Calculated properties

La2YGa (P4/mmm) / r2SCAN / c-axis resistivity–mean free path product 16.04 10⁻¹⁶ Ω m²
ScLaSi (P4/nmm) / PBEsol / c-axis resistivity–mean free path product 10.87 10⁻¹⁶ Ω m²
HfCuAl (P4/nmm) / r2SCAN / c-axis resistivity–mean free path product 26.07 10⁻¹⁶ Ω m²
SrRhIrGe2 (I-4m2) / r2SCAN / c-axis resistivity–mean free path product 16.42 10⁻¹⁶ Ω m²